{"formula": "Pb2HfO4 (lead hafnium oxide)", "sg": "Pbam", "case": "(2 1 0) facet", "xc": "DFT (r2SCAN)", "surface energy σ [J/m^2]": 0.4}
{"formula": "Ba2Ge (barium germanide)", "sg": "Pnma", "case": "(1 0 0) facet", "xc": "DFT (r2SCAN)", "surface energy σ [J/m^2]": 0.5}
{"formula": "CaV2O6 (calcium vanadium oxide)", "sg": "Pbcn", "xc": "r2SCAN+U", "calculated density [g/cm³]": 3.90, "signed distance to the hull of all other phases (positive above) [meV per atom]": 9}
{"formula": "Ac2Si2O7", "sg": "Pnma", "case": "temperature: 300", "xc": "DFT (r2SCAN)", "lattice thermal conductivity along the most conductive direction at 300 K (BTE, r2SCAN) [W/(m K)]": 1.21, "direction-averaged phonon thermal conductivity of the isotopically pure crystal at 300 K from the Boltzmann transport equation with r2SCAN [W/(m K)]": 1.04, "relative weight of four-phonon processes in the scattering of heat-conducting phonons at 300 K (r2SCAN Boltzmann transport) [%]": 21.7, "phonon mean free path at which the normalized cumulative κ_L reaches 0.5 (BTE with r2SCAN, T = 300 K) [nm]": 1.8, "phononic thermal conductivity κ_ph parallel to the crystallographic a axis at 300 K from the BTE at the r2SCAN level [W/(m K)]": 1.21, "lattice contribution to the thermal conductivity along b at 300 K (Boltzmann transport, r2SCAN meta-GGA) [W/(m K)]": 1.15}
{"formula": "VSbO4", "sg": "I4_1/a", "xc": "DD-r2SCANH with spin-orbit coupling", "excess of the smallest direct bandgap over the fundamental bandgap at the DD-r2SCANH level [eV]": 0.20}
{"formula": "BeLi2GeS4", "sg": "Pna2_1", "xc": "hybrid DFT (HSE06)", "calculated direct band gap [eV]": 3.71, "calculated band gap in the presence of spin-orbit coupling [eV]": 3.70}
{"formula": "Zn4SiO6", "sg": "I-42d", "case": "temperature: 300, bands: hse06, carriers: electrons, doping: 19", "xc": "AMSET (r2SCAN's bands fitted to HSE06's, without spin-orbit coupling)", "AMSET thermopower at n = 10¹⁹ cm⁻³ and T = 300 K [uV/K]": -153, "(S²σ)_max (n-type, T = 300 K, AMSET) [μW/(cm K²)]": 3.4, "(S²σ)_max along the best-performing axis (n-type, T = 300 K, AMSET) [μW/(cm K²)]": 3.4, "thermoelectric power factor (PF) anisotropy ratio, best/worst axis, with electron doping optimised for the best axis (AMSET, T = 300 K)": 1.0, "maximum n-type thermoelectric figure of merit at 300 K for an assumed κ_L": 0.09}
{"formula": "Ca4SbBr5", "sg": "C2/m", "xc": "phonons at Γ and the response to a field (r2SCAN+rVV10)", "static relative permittivity supplied to AMSET": 7.5, "effective polar optical phonon energy ħω_po [meV]": 26}
{"formula": "Mg5CdS6 (magnesium cadmium sulfide)", "sg": "C2/m", "xc": "hybrid DFT (HSE06)", "calculated direct band gap [eV]": 3.08, "calculated band gap in the presence of spin-orbit coupling [eV]": 3.07, "calculated density [g/cm³]": 3.27, "signed distance to the hull of all other phases (positive above) [meV per atom]": 35}
{"formula": "Cd2SbAsP2", "sg": "P41", "case": "temperature: 300", "xc": "Boltzmann equation in PET-MAD, on a structure that the potential relaxed and DFT didn't", "isotropic average of the lattice thermal conductivity κ_l at 300 K from MLP-based BTE calculations [W/(m K)]": 2.72, "lattice thermal conductivity along the most conductive direction at 300 K from the Boltzmann transport equation with a machine-learned potential [W/(m K)]": 2.77, "smallest eigenvalue of κ_lat (ML potential, phonon BTE, T = 300 K) [W/(m K)]": 2.61, "κ_L anisotropy (max/min) at 300 K from the phonon BTE with an ML potential": 1.06, "average isotopically pure lattice thermal conductivity at 300 K (BTE, machine-learning potential) [W/(m K)]": 2.74, "mean relative phonon linewidth at 300 K (BTE, machine-learning potential) [%]": 1.60}
{"formula": "KNaGa2BiSb7", "sg": "Pmn21", "xc": "DFT (r2SCAN)", "calculated density [g/cm³]": 5.35, "signed distance to the hull of all other phases (positive above) [meV per atom]": 20, "cohesion energy [eV per atom]": 2.57}
{"formula": "TiFe8Ru2Si9 (titanium iron ruthenium silicide)", "sg": "R-3m", "xc": "DFT (PBEsol)", "mean atomic volume [Å^3/atom]": 11}
{"formula": "Mg3W3Si4O10S6F2", "sg": "Cm", "case": "temperature: 300", "xc": "Boltzmann equation in r2SCAN+rVV10", "isotropically averaged lattice contribution to the thermal conductivity at 300 K (vdW-corrected r2SCAN) [W/(m K)]": 47.0, "average phonon broadening relative to mode frequency at 300 K from the BTE with the r2SCAN functional [%]": 0.64, "Wigner coherence term as a fraction of the total lattice thermal conductivity at 300 K (r2SCAN, Boltzmann transport) [%]": 1.31}
{"formula": "TlPb2BiSe4", "sg": "R-3m", "case": "(01-18) surface", "xc": "r2SCAN+rVV10", "surface energy σ [J/m^2]": 0.4}
{"formula": "MgAl4Ti5N10 (magnesium aluminum titanium nitride)", "sg": "P3m1", "case": "(01-13) facet", "xc": "DFT (r2SCAN)", "surface energy σ [J/m^2]": 2.4}
{"formula": "Mg3H4O", "sg": "R-3m", "case": "(0001) facet, alternative slab cut", "xc": "r2SCAN+rVV10", "surface energy σ [J/m^2]": 0.1}
{"formula": "Ba2HfTiO6 (barium hafnium titanium oxide)", "sg": "Fm-3m", "xc": "hybrid DFT (HSE06)", "formation energy per atom [eV per atom]": -3.3}
{"formula": "MoLiOBrF4", "sg": "P1", "case": "(1 -1 2) facet", "xc": "r2SCAN+rVV10", "surface energy σ [J/m^2]": 0.2}
{"formula": "Ti3CdO (titanium cadmium oxide)", "sg": "Pm-3m", "xc": "DFT (r2SCAN)", "calculated density [g/cm³]": 6.15, "signed distance to the hull of all other phases (positive above) [meV per atom]": 59, "DOS at the Fermi level [per eV per atom]": 0.37}
{"formula": "Cu2SiTe3", "sg": "Pnnm", "case": "temperature: 900, bands: hse06, carriers: holes, doping: 19", "xc": "strained cells' stresses (r2SCAN)", "longitudinal elastic modulus (AMSET input) [GPa]": 59}
{"formula": "SnSe (tin selenide)", "sg": "P2_1/m", "xc": "DFT (r2SCAN)", "magnetization M [μ_B/atom]": 0.0}
{"formula": "CuInP4 (copper indium phosphide)", "sg": "F222", "xc": "HSE06 with spin-orbit coupling", "calculated band gap E_g [eV]": 1.0}
{"formula": "BaTb2PdO5", "sg": "Pnma", "case": "element: Ba", "xc": "r2SCAN, harmonic", "frequency of the lowest-lying optic mode at the Brillouin-zone centre (r²SCAN, imaginary taken as negative) [cm^-1]": 44, "highest optical phonon frequency at the Gamma point calculated with r2SCAN without LO/TO splitting [cm^-1]": 652, "r2SCAN minimum phonon frequency ω_min over cell-doubling modes (< 0 if imaginary) [cm^-1]": 34, "softest unstable phonon frequency calculated with the r2SCAN functional (negative, or 0 if there is none) [cm^-1]": 0, "ω_max (r2SCAN) [cm^-1]": 661, "⟨ω_ph⟩ (r2SCAN) [cm^-1]": 278}
{"formula": "ScTa3S6 (scandium tantalum sulfide)", "sg": "R32", "xc": "hybrid DFT (HSE06)", "mean atomic volume [Å^3/atom]": 19}